DFT results

## two-atom system of uncharged H and Au in free space, lowest electronic state found, classical scattering by the repulsive part of the potential, by centre-of-mass energy
scalar-relativistic PBE0 results
remark: not checked against measurements
momentum-transfer cross section (at 100 eV): 1.17 Å²
momentum-transfer cross section (at 300 eV): 0.597 Å²
momentum-transfer cross section (at 1000 eV): 0.235 Å²
momentum-transfer cross section (at 3000 eV): 0.0868 Å²

## two-atom system of uncharged Tc and Ru in free space, lowest electronic state found, classical scattering by the repulsive part of the potential, by centre-of-mass energy
scalar-relativistic LDA results
remark: not checked against measurements
momentum-transfer cross section (at 100 eV): 4.33 Å²
momentum-transfer cross section (at 300 eV): 2.96 Å²
momentum-transfer cross section (at 1000 eV): 1.77 Å²
momentum-transfer cross section (at 3000 eV): 0.952 Å²